[r2SCAN+U+rVV10] triclinic VInNa2Br6 [P1, no. 1]: V/N = 29.5 A^3/atom
[r2SCAN] cubic Cu2Zr4C [Fd-3m, no. 227]: V/N = 17.0 A^3/atom